DFT results

Task: estimate the r²SCAN+rVV10 result for Sr2Sn2As2P (No. 12).
Answer: 400–700 nm absorption cross section per volume of a sphere in water in the small-particle limit 8.8 μm²/μm³ and 700–1350 nm absorption cross section per volume of a sphere in water in the small-particle limit 4.0 μm²/μm³

Q: What does r²SCAN give for Ba2Ir2Sn2N (No. 12)?
A: The 400–700 nm absorption cross section per volume of a sphere in water in the small-particle limit is 19 μm²/μm³ and the 700–1350 nm absorption cross section per volume of a sphere in water in the small-particle limit is 8.5 μm²/μm³.

Q: What does r²SCAN give for Gd2Co2Hg (Cmmm)?
A: The 400–700 nm absorption cross section per volume of a sphere in water in the small-particle limit is 18 μm²/μm³ and the 700–1350 nm absorption cross section per volume of a sphere in water in the small-particle limit is 6.6 μm²/μm³.

Q: What does r²SCAN give for Sr2AuZn4Ga3 (No. 115)?
A: The 400–700 nm absorption cross section per volume of a sphere in water in the small-particle limit is 21 μm²/μm³ and the 700–1350 nm absorption cross section per volume of a sphere in water in the small-particle limit is 5.0 μm²/μm³.

Task: estimate the r²SCAN result for Y2ZrCu4Si4 (No. 71).
Answer: 400–700 nm absorption cross section per volume of a sphere in water in the small-particle limit 12 μm²/μm³ and 700–1350 nm absorption cross section per volume of a sphere in water in the small-particle limit 5.6 μm²/μm³

Task: estimate the r²SCAN result for MnRuIr2 (I4/mmm).
Answer: 400–700 nm absorption cross section per volume of a sphere in water in the small-particle limit 7.0 μm²/μm³ and 700–1350 nm absorption cross section per volume of a sphere in water in the small-particle limit 2.5 μm²/μm³

Task: estimate the r²SCAN result for Ca2Cu2Au (No. 12).
Answer: 400–700 nm absorption cross section per volume of a sphere in water in the small-particle limit 29 μm²/μm³ and 700–1350 nm absorption cross section per volume of a sphere in water in the small-particle limit 6.1 μm²/μm³

Q: What does r²SCAN give for SrRu2BP (No. 107)?
A: The 400–700 nm absorption cross section per volume of a sphere in water in the small-particle limit is 15 μm²/μm³ and the 700–1350 nm absorption cross section per volume of a sphere in water in the small-particle limit is 7.2 μm²/μm³.

Q: What does r²SCAN give for YPd5Ge (No. 123)?
A: The 400–700 nm absorption cross section per volume of a sphere in water in the small-particle limit is 14 μm²/μm³ and the 700–1350 nm absorption cross section per volume of a sphere in water in the small-particle limit is 3.5 μm²/μm³.

Q: What does r²SCAN give for PrOsPO (P4/nmm)?
A: The 400–700 nm absorption cross section per volume of a sphere in water in the small-particle limit is 13 μm²/μm³ and the 700–1350 nm absorption cross section per volume of a sphere in water in the small-particle limit is 4.5 μm²/μm³.

Task: estimate the r²SCAN result for NbIr3In2 (No. 123).
Answer: 400–700 nm absorption cross section per volume of a sphere in water in the small-particle limit 15 μm²/μm³ and 700–1350 nm absorption cross section per volume of a sphere in water in the small-particle limit 5.2 μm²/μm³

Q: What does r²SCAN give for CaPt2Si3 (No. 12)?
A: The 400–700 nm absorption cross section per volume of a sphere in water in the small-particle limit is 16 μm²/μm³ and the 700–1350 nm absorption cross section per volume of a sphere in water in the small-particle limit is 4.5 μm²/μm³.

Task: estimate the r²SCAN result for Sc2RhSi3 (No. 194).
Answer: 400–700 nm absorption cross section per volume of a sphere in water in the small-particle limit 13 μm²/μm³ and 700–1350 nm absorption cross section per volume of a sphere in water in the small-particle limit 4.5 μm²/μm³

Task: estimate the r²SCAN result for ScPd6Au (No. 123).
Answer: 400–700 nm absorption cross section per volume of a sphere in water in the small-particle limit 13 μm²/μm³ and 700–1350 nm absorption cross section per volume of a sphere in water in the small-particle limit 5.5 μm²/μm³

Task: estimate the r²SCAN result for Sc4AlN3 (No. 194).
Answer: 400–700 nm absorption cross section per volume of a sphere in water in the small-particle limit 21 μm²/μm³ and 700–1350 nm absorption cross section per volume of a sphere in water in the small-particle limit 10 μm²/μm³

Task: estimate the r²SCAN result for SrMg (No. 221).
Answer: 400–700 nm absorption cross section per volume of a sphere in water in the small-particle limit 35 μm²/μm³ and 700–1350 nm absorption cross section per volume of a sphere in water in the small-particle limit 10 μm²/μm³

Task: estimate the r²SCAN result for YMg4Zn (No. 51).
Answer: 400–700 nm absorption cross section per volume of a sphere in water in the small-particle limit 14 μm²/μm³ and 700–1350 nm absorption cross section per volume of a sphere in water in the small-particle limit 3.2 μm²/μm³

Task: estimate the r²SCAN result for Pd9ZnIn2 (P4/mmm).
Answer: 400–700 nm absorption cross section per volume of a sphere in water in the small-particle limit 17 μm²/μm³ and 700–1350 nm absorption cross section per volume of a sphere in water in the small-particle limit 5.2 μm²/μm³

Task: estimate the r²SCAN result for Ag3Pd3Se8 (No. 166).
Answer: 400–700 nm absorption cross section per volume of a sphere in water in the small-particle limit 21 μm²/μm³ and 700–1350 nm absorption cross section per volume of a sphere in water in the small-particle limit 7.1 μm²/μm³

Q: What does r²SCAN give for CaLaPtSi3 (No. 69)?
A: The 400–700 nm absorption cross section per volume of a sphere in water in the small-particle limit is 12 μm²/μm³ and the 700–1350 nm absorption cross section per volume of a sphere in water in the small-particle limit is 5.8 μm²/μm³.

Task: estimate the r²SCAN result for Y2AgAu4Ga3 (No. 115).
Answer: 400–700 nm absorption cross section per volume of a sphere in water in the small-particle limit 28 μm²/μm³ and 700–1350 nm absorption cross section per volume of a sphere in water in the small-particle limit 4.3 μm²/μm³

Task: estimate the r²SCAN result for IrCuZnGa (No. 216).
Answer: 400–700 nm absorption cross section per volume of a sphere in water in the small-particle limit 28 μm²/μm³ and 700–1350 nm absorption cross section per volume of a sphere in water in the small-particle limit 3.4 μm²/μm³

Task: estimate the r²SCAN result for Mg4CuGa (No. 15).
Answer: 400–700 nm absorption cross section per volume of a sphere in water in the small-particle limit 8.9 μm²/μm³ and 700–1350 nm absorption cross section per volume of a sphere in water in the small-particle limit 2.4 μm²/μm³

Q: What does r²SCAN give for LaSc5In4 (No. 123)?
A: The 400–700 nm absorption cross section per volume of a sphere in water in the small-particle limit is 16 μm²/μm³ and the 700–1350 nm absorption cross section per volume of a sphere in water in the small-particle limit is 5.0 μm²/μm³.

Task: estimate the r²SCAN result for Sc2MgGaC (No. 123).
Answer: 400–700 nm absorption cross section per volume of a sphere in water in the small-particle limit 16 μm²/μm³ and 700–1350 nm absorption cross section per volume of a sphere in water in the small-particle limit 9.1 μm²/μm³

Task: estimate the r²SCAN result for Sr2Ga3Si (No. 69).
Answer: 400–700 nm absorption cross section per volume of a sphere in water in the small-particle limit 12 μm²/μm³ and 700–1350 nm absorption cross section per volume of a sphere in water in the small-particle limit 4.8 μm²/μm³

Task: estimate the r²SCAN result for FeCo4 (No. 139).
Answer: 400–700 nm absorption cross section per volume of a sphere in water in the small-particle limit 15 μm²/μm³ and 700–1350 nm absorption cross section per volume of a sphere in water in the small-particle limit 5.3 μm²/μm³

Task: estimate the r²SCAN result for La7Sn3N2 (No. 65).
Answer: 400–700 nm absorption cross section per volume of a sphere in water in the small-particle limit 18 μm²/μm³ and 700–1350 nm absorption cross section per volume of a sphere in water in the small-particle limit 7.1 μm²/μm³

Task: estimate the r²SCAN result for Ti3MoPd (Cmcm).
Answer: 400–700 nm absorption cross section per volume of a sphere in water in the small-particle limit 10 μm²/μm³ and 700–1350 nm absorption cross section per volume of a sphere in water in the small-particle limit 3.3 μm²/μm³

Q: What does r²SCAN give for MgRh2Al (No. 225)?
A: The 400–700 nm absorption cross section per volume of a sphere in water in the small-particle limit is 22 μm²/μm³ and the 700–1350 nm absorption cross section per volume of a sphere in water in the small-particle limit is 7.3 μm²/μm³.

Q: What does r²SCAN give for Zr3Pd3In2Al (No. 38)?
A: The 400–700 nm absorption cross section per volume of a sphere in water in the small-particle limit is 14 μm²/μm³ and the 700–1350 nm absorption cross section per volume of a sphere in water in the small-particle limit is 3.6 μm²/μm³.

Task: estimate the r²SCAN result for CaAu6Si2 (No. 123).
Answer: 400–700 nm absorption cross section per volume of a sphere in water in the small-particle limit 19 μm²/μm³ and 700–1350 nm absorption cross section per volume of a sphere in water in the small-particle limit 4.9 μm²/μm³